- monoclinic zirconium molybdate in C2/c, +1% uniaxial deformation along [100]: hybrid DFT (HSE06) theoretical E_g (direct) 4.454 eV
- Rb2AgRhH6 in P-3m1, -3% biaxial strain in the (0001) plane: DFT (PBEsol) total (electronic + ionic) dielectric constant 8
- monoclinic indium monoselenide, +3.38% [010]/[100] shear strain: r²SCAN50 theoretical E_g 3.8 eV; vs measured: unstrained InSe (phase not stated): band gap 1.32 eV (0 K)
- Ag1 In1 S1 Te1 in I212121: evGW0@r²SCAN theoretical E_g (direct) 1.160 eV
- Al2 La6 O1 in Fm-3m, +1.5% uniaxial deformation along [110]: r²SCAN+SOC volume per atom 29 Å³/atom
- Ce1 Os1 Si3 in I4mm: DFT (PBEsol) minimum optical phonon frequency ω_min at the Γ point (imaginary modes negative) 109.0 cm^-1
- Ni1 Si1 Ta1 in F-43m, under 10 GPa: DFT (r2SCAN) DOS near E_F (about ±0.2 eV) 0.673 states/eV per atom, Fermi-surface average of v_F 4.109 10⁵ m/s, direction-averaged ω_p 4.921 eV, ρ_0λ averaged over transport directions 9.079 10⁻¹⁶ Ω m²
- Cu1 Lu1 Y2 in P4/mmm: SevenNet-0 (machine-learned potential) minimum optical phonon frequency ω_min at the Γ point (imaginary modes negative) 47.63 cm^-1
- Ag4 Ba1 Ca1 Sn4 in Cmmm: DFT (r2SCAN) mean interatomic distance between calcium and its 16 nearest neighbouring atoms 3.678 Å
- Ga1 Li2 Pd1 in F-43m: optB88-vdW DOS near E_F (about ±0.2 eV) 0.370 states/eV per atom, Fermi-surface average of v_F 8.404 10⁵ m/s
- Hf2CoN in Cmcm: PBEsol+DMFT largest persistent d-electron local moment in the paramagnet 0.288 Bohr magnetons, maximum equal-time d-shell moment 1.456 Bohr magnetons, quasiparticle mass enhancement 1.292
- KNbTe2 in P63/mmc: DFT (r2SCAN) (remark: doubtful) m_e* 0.52 m0